DFT results

[SevenNet-l3i5 (machine-learned potential)] ZnS (P3m1), under biaxial strain of +0.8% in the (0001) plane: ΔE vs. the undeformed cell = 1.101 meV/atom, mean in-plane stress σ∥ (positive = tensile) = 1.074 GPa
[r2SCAN] AgLi2PS4 (I-42m): formation enthalpy = -0.8 eV atom⁻¹
[r2SCAN] AgCuCa10 (I4/mmm), under biaxial strain of +2.4% in the (110) plane: lowest Γ-point phonon frequency excluding acoustic modes (imaginary reported as negative) = 43.43 cm^-1
[PBEsol] VLa2AsO8 (I-4m2): computed bandgap energy = 3.5 eV
[MACE-MPA-0 (machine-learned potential)] KSe8 (I4/mmm): lowest Γ-point phonon frequency excluding acoustic modes (imaginary reported as negative) = -30.06 cm^-1
[Stillinger-Weber (force field)] Zn2HgCdS4 (Cm), uniaxial strain ε = +0.75% along [010]: volume = 22 Å3/atom
[vdW-DF2] Al2Ru (I4/mmm), uniaxial strain ε = -2.25% along [110]: lowest Γ-point phonon frequency excluding acoustic modes (imaginary reported as negative) = 223.4 cm^-1
[HISS] fcc Pd, +1.5% equibiaxial strain in (111), other strain components zero: computed bandgap energy = 0.0 eV; vs measured: unstrained Pd (Fm-3m): band gap = 0 eV (a metal, no gap)
[PBEsol] GaAg4Y2Si3 (Amm2): computed bandgap energy = 0.0 eV
[MACE-MPA-0 (machine-learned potential)] Na2CsH3 (Immm) (remark: without LO-TO splitting): highest phonon wavenumber at q = 0 (without LO–TO splitting) = 901 cm^-1
[EAM (force field)] Ag10PtAu (Fmmm), +3% biaxial strain in the (100) plane: lowest Γ-point phonon frequency excluding acoustic modes (imaginary reported as negative) = 40.55 cm^-1
[EAM (force field)] PdCo2Fe (P4mm) (remark: without LO-TO splitting): highest phonon wavenumber at q = 0 (without LO–TO splitting) = 290 cm^-1
[PBEsol] NbTaAs4 (Cm): bulk modulus = 142 GPa
[Stillinger-Weber (force field)] Hg6SSe4Te (P3m1): lowest Γ-point phonon frequency excluding acoustic modes (imaginary reported as negative) = 21.49 cm^-1
[r2SCAN-L] NbAgAu (P63/mmc): volume = 17 Å3/atom
[HSE06] Zn3CdS2Se2 (Amm2), keeping the MgZn3S2Se2 lattice: computed bandgap energy = 2.3 eV